formula & symmetry & case & theory & change in volume [%] \\
\hline
epsilon-tantalum mononitride & P$\bar{6}$2m & pressure: 6 GPa & r2SCAN & -1.757 \\
ordered CeMnSi$_{0.25}$Ge$_{0.75}$ & I4mm & pressure: 5 GPa & r2SCAN & -4.985 \\